Simulation summary

We ran DD-PBE0 on HSE06 geometries on Cl on O's site next to Y on Al's site in alpha-Al2O3 (R-3c) (charge +2, spin 1/2, about C1 symmetry, nucleus: Cl with 3 Al at 2.15 to 2.25 Å and 1 Y at 2.55 Å, part of the defect, 6.12 Å from the atom with the most spin) (remark: the isotropic part lacks core polarization) and found that its ³⁵Cl isotropic hyperfine coupling constant is 0.45 MHz and its anisotropic ³⁵Cl hyperfine parameter b (A∥ = a + 2b) is 0.41 MHz.
When a Zn atom (bonded to 4 O; 3.75 Å from the defect) at an O vacancy holding one H (charge -1; as H on metal; the missing O was bonded to 1 In and 2 Zn; nearest metals Zn at 1.8 Å, In at 2.4 Å, Zn at 2.4 Å, In at 3.4 Å and Zn at 3.7 Å) in amorphous indium-zinc oxide (1:1 In:Zn) is calculated with r2SCAN meta-GGA (remark: such values missed their lab check; a learned potential made the glass; it may ionize in a larger cell; metals trap two of the electrons, and in HSE06 such forms are almost never as stable as charge +1), the ⁶⁷Zn NQCC (C_Q) is 15.8 MHz and the asymmetry parameter of the nuclear quadrupole interaction is 0.69.
We ran ωB97M-V//r²SCAN+rVV10 on the reaction Ti* + 2 In(CH3)3(g) → [2 In in Ti's place, with 2 CH3 adsorbed]* + Ti(CH3)4(g) at a top Ti atom (originally bonded to 5 O) on clean anatase TiO2(101) (cell area 1.55 nm²) (remark: not checked against measurements; a state may be metastable) and found that its reaction energy ΔE of the surface conversion is 1.76 eV.
We ran DFT (PBEsol) on the band of the Mo-O stretch of O bonded to Mo (mixed with the Si-O stretch of O bonded to Mo and Si; the higher in wavenumber of 2 such; one mode per cell) at the reacting site after the step O-MoOCl3* + H → O-MoOCl2* + HCl (earlier: MoOCl4 binds at O-H and loses Cl as HCl) on α-cristobalite SiO2(101) with 4.9 single silanols per nm² (1.6 nm² cell) (remark: not checked against measurements; the product may have lower forms) and found that its IR band intensity per simulation cell (electric field along the surface normal) is 120 km/mol.
We ran r2SCAN meta-GGA on substitutional Mn on the Ga site at a pure-edge threading dislocation (b = a) in gallium nitride GaN (P6_3mc) (Burgers vector 1/3⟨11-20⟩, line along [0001], glide plane (1-100), core structure: 8 ring, one defect per 10.4 Å of line) (remark: this method missed its lab check in Si; the clean core has a lower form, which was corrected for) and found that its segregation energy from the bulk (charge state 0) to the dislocation core (charge state -1), Fermi level at mid-gap, sign chosen so that positive means attraction is 1.12 eV, its defect–dislocation binding energy for q = +1, positive for attraction is 1.83 eV, its defect–dislocation binding energy for q = 0, positive for attraction is 1.27 eV and its defect–dislocation binding energy for q = -1, positive for attraction is 1.36 eV.
When the aqueous oxidation of the Si-Si bond of SiF3-SiH2PH2 (a cluster model of phosphorus-doped silicon) by H2O2 (extra explicit H2O: 3, etchant: 1 mol/L, reaction type: multistep oxidation) is calculated with DLPNO-CCSD(T)/CBS//B3LYP-D4 plus ωB97M-V/SMD solvation (remark: this method missed its lab check; in ωB97M-V/SMD it lies below a neighboring minimum, so is no barrier from that side), the relative Gibbs energy of TS2 (hydrogen transfer, 25 °C, separated reactants as zero) is 41.3 kJ mol⁻¹.
When atomic N adsorbed on GaAs(100)-(2×2), ending in As dimers with one H each (coverage of 0.78 nm⁻²) is calculated with r²SCAN+rVV10 (remark: at best metastable, as a reacted form is lower in r2SCAN+rVV10; a bond of the surface opens), the deformation energy of the surface is 1.95 eV, the interaction energy between the distorted adsorbate and distorted surface is -5.69 eV, the nonlocal dispersion contribution to the adsorption energy is -0.07 eV, the change in zero-point vibrational energy on adsorption is 0.10 eV and the largest harmonic wavenumber of the adsorbed species is 710 cm^-1.
When a single Co adatom on the Cu_0.75Ge_0.25 top layer of Cu(100) is calculated with transition-state theory on r²SCAN+rVV10 (remark: not checked against measurements; the adatom is metastable, as it's lower once it enters or rearranges the surface; the added element's arrangement is assumed), the rate constant k_hop(25 °C) per path, easiest direction is 8.1 s⁻¹, the rate constant k_hop(100 °C) per path, easiest direction is 1900 s⁻¹, the rate constant k_hop(250 °C) per path, easiest direction is 920000 s⁻¹ and the rate constant k_hop(400 °C) per path, easiest direction is 2.9e+07 s⁻¹.